{"compound": "Rh2O3(II)-type Ga2O3", "method": "r2SCAN", "m_e* (DOS) [mₑ]": 0.24, "conduction band effective density of states N_c at room temperature [per cm³]": 2.9e+18, "splitting between the lowest and second-lowest conduction bands [eV]": 3.34, "m_h [mₑ]": 3.4, "hole DOS effective mass [mₑ]": 12, "N_V (300 K) [per cm³]": 1e+21}